* SrMgIrGe2 (I-4m2): DFT-r2SCAN interband ε<sub>2</sub> at 0.5 eV 50, interband ε<sub>2</sub> at 0.75 eV 37, interband ε<sub>2</sub> at 1 eV 22, interband ε<sub>2</sub> at 1.25 eV 13, interband ε<sub>2</sub> at 1.5 eV 11, interband ε<sub>2</sub> at 2 eV 12
* hexagonal Bi<sub>2</sub>IrZr<sub>6</sub> (P-62m): DFT-r2SCAN interband ε<sub>2</sub> at 0.5 eV 52, interband ε<sub>2</sub> at 0.75 eV 39, interband ε<sub>2</sub> at 1 eV 28, interband ε<sub>2</sub> at 1.25 eV 29, interband ε<sub>2</sub> at 1.5 eV 30, interband ε<sub>2</sub> at 2 eV 20
* monoclinic InAu<sub>4</sub>Pd (C2/m): DFT-r2SCAN interband ε<sub>2</sub> at 3 eV 9.7, interband ε<sub>2</sub> at 5 eV 5.7
* SrRhGe (P4/nmm): r2SCAN+rVV10 interband ε<sub>2</sub> at 0.5 eV 20, interband ε<sub>2</sub> at 0.75 eV 21, interband ε<sub>2</sub> at 1 eV 25, interband ε<sub>2</sub> at 1.25 eV 15, interband ε<sub>2</sub> at 1.5 eV 13, interband ε<sub>2</sub> at 2 eV 12
* La4Pt2Ga5 (P2/m): DFT-r2SCAN interband ε<sub>2</sub> at 3 eV 10, interband ε<sub>2</sub> at 5 eV 7.6
* monoclinic PdCuSe<sub>3</sub> (P2<sub>1</sub>/m): DFT-r2SCAN interband ε<sub>2</sub> at 3 eV 7.6, interband ε<sub>2</sub> at 5 eV 4.5
* cubic VHfBa<sub>2</sub>S<sub>6</sub> (Fm-3m): DFT-r2SCAN interband ε<sub>2</sub> at 0.5 eV 1.9, interband ε<sub>2</sub> at 0.75 eV 2.7, interband ε<sub>2</sub> at 1 eV 4.4, interband ε<sub>2</sub> at 1.25 eV 3.6, interband ε<sub>2</sub> at 1.5 eV 3.5, interband ε<sub>2</sub> at 2 eV 4.7
* monoclinic TiCu<sub>2</sub>Te<sub>3</sub> (C2/m): DFT-r2SCAN interband ε<sub>2</sub> at 0.5 eV 9.1, interband ε<sub>2</sub> at 0.75 eV 9.7, interband ε<sub>2</sub> at 1 eV 10, interband ε<sub>2</sub> at 1.25 eV 12, interband ε<sub>2</sub> at 1.5 eV 14, interband ε<sub>2</sub> at 2 eV 14
* triclinic Zn<sub>3</sub>Cu<sub>2</sub>Ir<sub>2</sub> (P-1): DFT-r2SCAN interband ε<sub>2</sub> at 0.5 eV 84, interband ε<sub>2</sub> at 0.75 eV 53, interband ε<sub>2</sub> at 1 eV 38, interband ε<sub>2</sub> at 1.25 eV 29, interband ε<sub>2</sub> at 1.5 eV 25, interband ε<sub>2</sub> at 2 eV 19
* tetragonal ZrGeAs (P4/nmm): DFT-r2SCAN interband ε<sub>2</sub> at 0.5 eV 27, interband ε<sub>2</sub> at 0.75 eV 24, interband ε<sub>2</sub> at 1 eV 17, interband ε<sub>2</sub> at 1.25 eV 13, interband ε<sub>2</sub> at 1.5 eV 11, interband ε<sub>2</sub> at 2 eV 15
* cubic In<sub>4</sub>Au<sub>4</sub>Ba<sub>3</sub> (I-43m): DFT-r2SCAN interband ε<sub>2</sub> at 0.5 eV 55, interband ε<sub>2</sub> at 0.75 eV 56, interband ε<sub>2</sub> at 1 eV 29, interband ε<sub>2</sub> at 1.25 eV 17, interband ε<sub>2</sub> at 1.5 eV 14, interband ε<sub>2</sub> at 2 eV 15
* cubic Pt<sub>2</sub>Sr<sub>2</sub>O<sub>7</sub> (Fd-3m): DFT-r2SCAN interband ε<sub>2</sub> at 0.5 eV 29, interband ε<sub>2</sub> at 0.75 eV 11, interband ε<sub>2</sub> at 1 eV 7.5, interband ε<sub>2</sub> at 1.25 eV 3.6, interband ε<sub>2</sub> at 1.5 eV 1.8, interband ε<sub>2</sub> at 2 eV 1.7
* cubic PtPdLaCa (F-43m): DFT-r2SCAN interband ε<sub>2</sub> at 3 eV 11, interband ε<sub>2</sub> at 5 eV 10
* monoclinic In<sub>3</sub>La<sub>2</sub>Si<sub>2</sub> (C2/m): DFT-r2SCAN interband ε<sub>2</sub> at 0.5 eV 57, interband ε<sub>2</sub> at 0.75 eV 57, interband ε<sub>2</sub> at 1 eV 45, interband ε<sub>2</sub> at 1.25 eV 35, interband ε<sub>2</sub> at 1.5 eV 32, interband ε<sub>2</sub> at 2 eV 21
* trigonal Al<sub>2</sub>TaHf<sub>3</sub>C<sub>2</sub> (P3m1): DFT-r2SCAN interband ε<sub>2</sub> at 0.5 eV 45, interband ε<sub>2</sub> at 0.75 eV 29, interband ε<sub>2</sub> at 1 eV 24, interband ε<sub>2</sub> at 1.25 eV 20, interband ε<sub>2</sub> at 1.5 eV 20, interband ε<sub>2</sub> at 2 eV 15
* tetragonal Sn<sub>3</sub>AlAg<sub>4</sub>Sr<sub>2</sub> (P-4m2): DFT-r2SCAN interband ε<sub>2</sub> at 3 eV 9.4, interband ε<sub>2</sub> at 5 eV 5.1
* tetragonal Ni<sub>6</sub>MnZr (P4/mmm): DFT-r2SCAN interband ε<sub>2</sub> at 0.5 eV 32, interband ε<sub>2</sub> at 0.75 eV 34, interband ε<sub>2</sub> at 1 eV 44, interband ε<sub>2</sub> at 1.25 eV 43, interband ε<sub>2</sub> at 1.5 eV 36, interband ε<sub>2</sub> at 2 eV 33
* SrMgZn17 (R3m): DFT-r2SCAN interband ε<sub>2</sub> at 3 eV 11, interband ε<sub>2</sub> at 5 eV 2.8
* orthorhombic GaCaSr (Pnma): DFT-r2SCAN interband ε<sub>2</sub> at 3 eV 4.5, interband ε<sub>2</sub> at 5 eV 3.5
* YNiP (P-6m2): DFT-r2SCAN interband ε<sub>2</sub> at 0.5 eV 39, interband ε<sub>2</sub> at 0.75 eV 13, interband ε<sub>2</sub> at 1 eV 20, interband ε<sub>2</sub> at 1.25 eV 13, interband ε<sub>2</sub> at 1.5 eV 13, interband ε<sub>2</sub> at 2 eV 10
* hexagonal PtNi (P-6m2): DFT-r2SCAN interband ε<sub>2</sub> at 0.5 eV 76, interband ε<sub>2</sub> at 0.75 eV 57, interband ε<sub>2</sub> at 1 eV 40, interband ε<sub>2</sub> at 1.25 eV 40, interband ε<sub>2</sub> at 1.5 eV 40, interband ε<sub>2</sub> at 2 eV 23
* YScNi2Al (Imm2): DFT-r2SCAN interband ε<sub>2</sub> at 3 eV 13, interband ε<sub>2</sub> at 5 eV 5.8
* orthorhombic Ta<sub>2</sub>HfSb (Cmcm): DFT-r2SCAN interband ε<sub>2</sub> at 3 eV 16, interband ε<sub>2</sub> at 5 eV 14
* AgNi3O2F6 (P-3m1): r2SCAN+U interband ε<sub>2</sub> at 0.5 eV 16, interband ε<sub>2</sub> at 0.75 eV 11, interband ε<sub>2</sub> at 1 eV 2.9, interband ε<sub>2</sub> at 1.25 eV 3.9, interband ε<sub>2</sub> at 1.5 eV 5.8, interband ε<sub>2</sub> at 2 eV 4.2